DFT results

| Compound | System | Functional | Remark | Result |
|---|---|---|---|---|
| bare hexagonal La2O3(0001) | surface O atom (bonded to O and 3 La; 1.5 Å below the adsorbate-free surface's top heavy atom) beside reacted XeF2 (split into Xe (on La) and 2 × F (on La)), coverage 0.83 per nm² | r2SCAN on r2SCAN+rVV10 geometries | other products may be lower; a little less sure, as it converged slowly | Bader charge of O (with the core hole, counting its charge) -0.45 e |
| α-cristobalite SiO2(101) with 4.9 Cl per nm² | O atom (in O3; bonded to 2 O) of reacted O3 (turned into ClO3 (with Cl from the slab, on Si)), coverage 0.61 per nm² | r2SCAN on r2SCAN+rVV10 geometries | other products may be lower | Bader charge of O (ground state) 0.04 e |